Compound  Space group  Theory  Remark  Result
RbN₃(001)/Si(100) stack  -  r²SCAN+rVV10 with HSE06 band edges  -  valence band offset ΔEv (positive if lower in Si) -2.13 eV; conduction band offset ΔEc (positive if lower in Si) 2.31 eV
rock-salt NbN(100)/LaAsTe(001) junction  -  r²SCAN+rVV10  this method failed a lab check: work of separation  work of separation 1.06 J/m2
CdZnTe₂(100) [zincblende (110)]/tetragonal GeO₂(110) stack  -  r²SCAN+rVV10 with HSE06 band edges  -  valence band offset ΔEv (positive if lower in GeO₂) 3.09 eV; conduction band offset ΔEc (positive if lower in GeO₂) 0.872 eV
Cd4Te2SeS  I-42m  HSE06 hybrid DFT  -  calculated direct band gap 1.34 eV; calculated band gap in the presence of spin-orbit coupling 1.11 eV
OsSi₃ on top of a-HfO₂  -  r2SCAN meta-GGA  a learned potential made the glass  metal work function after separation from the dielectric 4.70 eV; unrelaxed W_sep 1.93 J/m2
CdPSe₃/BiOBr vdW heterojunction  -  r²SCAN+rVV10  -  binding energy between the layers 11.4 meV/Å²; interlayer distance 3.54 angstrom; interface dipole 0.0145 eV
TaO₂(100)/Cu₂CdSnTe₄(101) junction  -  r²SCAN+rVV10  -  minimum atom–atom distance between film and substrate 2.02 angstrom; interface dipole 0.0406 eV
RbErS₂(0001)/cubic ZrO₂(111) junction  -  r²SCAN+rVV10  -  work of separation 0.190 J/m2; minimum atom–atom distance between film and substrate 3.02 angstrom; interface dipole -1.11 eV